Ca2AgAuCu2Si4 (C222)
functional: LDA
remark: doubtful: it includes the strain energy of another functional's geometry
ΔE_mix vs. I4̄m2 CaAgCuSi₂ and I4̄m2 CaAuCuSi₂: -0.012 meV per atom